We ran HSE06 on BeLiN₄PSn in I-4 and found that its theoretical minimum direct energy gap is 4.67 eV. We ran r2SCAN on BiAlWO6 in P31c and found that its theoretical minimum direct energy gap is 2.63 eV. When CdH₂O₄Pt in C2/c is calculated with HSE06, the theoretical minimum direct energy gap is 3.78 eV. We ran HSE06 on GeN₄Si₂ in Fd-3m and found that its theoretical minimum direct energy gap is 4.70 eV. When FeH₆MgMn in F-43m is calculated with r2SCANh, the theoretical minimum direct energy gap is 3.19 eV, the mass density is 3.68 g/cm3 and the energy above the lowest-energy combination of other phases is 7 meV atom⁻¹. We ran r2SCAN on Mg11Zn4TiS16 in P1 and found that its theoretical minimum direct energy gap is 1.07 eV. When CuTiTaO5 in Pnma is calculated with HSE06, the theoretical minimum direct energy gap is 2.72 eV. When In₃KSe₆Tl₂ in C2/m is calculated with HSE06, the theoretical minimum direct energy gap is 1.45 eV and the theoretical E_g^SOC is 1.03 eV. When AsNaZn in P4/nmm is calculated with HSE06, the theoretical minimum direct energy gap is 1.15 eV, the theoretical E_g^SOC is 1.05 eV, the mass density is 4.41 g/cm3 and the energy above the lowest-energy combination of other phases is -93 meV atom⁻¹. As measured, Cu2O2Sr (I41/amd) has a band gap of 3.2 eV (p-type). As measured, Cu2O2Sr (tetragonal, I41/amd) has an optical gap of 3.3 eV (direct, approximate). When Cu₂O₂Sr in C2/m is calculated with HSE06, the theoretical minimum direct energy gap is 2.65 eV and the theoretical E_g^SOC is 2.26 eV. We ran r2SCAN+rVV10 on TlCuMgCdS4 in I-4 and found that its theoretical minimum direct energy gap is 0.45 eV. We ran HSE06 on AlGeNaO₄ in I-4 and found that its theoretical minimum direct energy gap is 6.08 eV, its mass density is 3.12 g/cm3 and its energy above the lowest-energy combination of other phases is 19 meV atom⁻¹.